Compound	Symmetry	Method	V/N [Å³ per atom]
Al1 B2 P3	P3m1	HSE06	14
rubidium lithium bismuth antimonide (Rb₄Li₂BiSb)	Amm2	HSE06	41